compound & space group & theory & result & experiment \\
\hline
Mg$_5$VO$_6$ (magnesium vanadium oxide) & R$\bar{3}$m & r2SCAN & V/N 9.4 A^3/atom & - \\
Ba$_2$Zn$_{11}$Mn$_2$As$_2$Te$_6$Se$_6$ & P$\bar{4}$m2 & r2SCAN+rVV10 & V/N 25.4 A^3/atom & - \\
Mn$_2$Si (manganese silicide) & Fm$\bar{3}$m & HSE06 & theoretical lowest direct bandgap 1.49 eV & - \\
delafossite CuCrO$_2$ & - & HSE06 & theoretical VBM–CBM gap 3.29 eV & band gap = 3.2 eV \\
La$_2$NiO$_5$ (lanthanum nickel oxide) & Pc & r2SCAN+U & V/N 12.8 A^3/atom & - \\
YAl4N5 & Pmn21 & r2SCAN & density 3.93 g/cm³; energy above the convex hull of competing phases 49 meV/atom; E$_{coh}$ 5.89 eV atom⁻¹ & - \\
MgNb2Si & Cmcm & r2SCAN & V/N 18.1 A^3/atom & - \\
CoPd6B3 & P63mc & r2SCAN & V/N 12.0 A^3/atom & - \\